DFT results

BaCaMnO4 [Fmm2, orthorhombic]
functional: PBEsol
remark: doubtful: it relaxed to a cell whose proportions differ from the given one's by over 8%
electron effective mass m*: 0.39 m_e

Ca2MnCl6 [R-3]
functional: r2SCAN+rVV10
electron effective mass m*: 2.66 m_e

TiSnPtS6 [R3, rhombohedral], (0001) biaxial strain, ε = +2%
functional: TASK
remark: doubtful
electron effective mass m*: 1.34 m_e

CrBrI2 [Cmcm, orthorhombic]
functional: optPBE-vdW
remark: not the ground state
electron effective mass m*: 0.80 m_e

InGaAlSe3 [Cm, monoclinic]
functional: r2SCAN+D3(BJ)
electron effective mass m*: 0.30 m_e

LiZn2SbSe4 [I-42m, tetragonal]
functional: PBEsol
electron effective mass m*: 0.74 m_e

Mg3P2O8 [Cmce], +2% biaxial strain in the (001) plane
functional: r2SCAN
electron effective mass m*: 0.44 m_e

C8H7NO2 [P21]
functional: LDA
electron effective mass m*: 4.20 m_e

Zr3Ni4Sb2As2 [I-42m]
functional: PBEsol
electron effective mass m*: 0.40 m_e

InAl4P4As [I-4, tetragonal]
functional: PBEsol
remark: doubtful
electron effective mass m*: 0.33 m_e

ZnTe [P6422, hexagonal], under biaxial strain of -3% in the (10-10) plane, other dimensions fixed
functional: TASK
electron effective mass m*: 0.24 m_e
experiment: unstrained ZnTe (F-43m): electron mass = 0.124 m_e (conduction band edge)

ordered Ga0.5Al0.5As [P3m1, trigonal], lattice parameters set to GaAlP2 values
functional: TM
electron effective mass m*: 0.28 m_e

LiAgPbSe2 [P2/c, monoclinic]
functional: BEEF-vdW
electron effective mass m*: 0.36 m_e

CsIO3 [R3m, rhombohedral], (0001) biaxial strain, ε = -2.4%
functional: PBEsol+D3(BJ)
electron effective mass m*: 0.46 m_e

BaLa2SnO6 [R-3, rhombohedral]
functional: SG4
electron effective mass m*: 0.47 m_e

InAl2As3 [Cm, monoclinic], Cm-type ordering
functional: HLE16
electron effective mass m*: 0.10 m_e

Fr3YLu2S6 [C2/m, monoclinic]
functional: r2SCAN
remark: doubtful
electron effective mass m*: 0.44 m_e

CaZnAs [C2/m, monoclinic]
functional: r2SCAN
electron effective mass m*: 0.38 m_e

Zn8S6TeSe [Pm, monoclinic]
functional: r2SCAN
electron effective mass m*: 0.18 m_e

W2VReS8 [Imm2, orthorhombic]
functional: r2SCAN
electron effective mass m*: 0.76 m_e

La2WO6 [C2/m, monoclinic]
functional: PBEsol
electron effective mass m*: 2.50 m_e

CaMgTi2O6 [Pmn21, orthorhombic]
functional: PBEsol
remark: doubtful
electron effective mass m*: 1.00 m_e

Al6Te2Se3S [P3m1, trigonal], (0001) biaxial strain, ε = -1%
functional: TM
electron effective mass m*: 0.49 m_e

monoclinic CBr4 [C2/c], at 8 GPa
functional: rev-vdW-DF2
electron effective mass m*: 1.68 m_e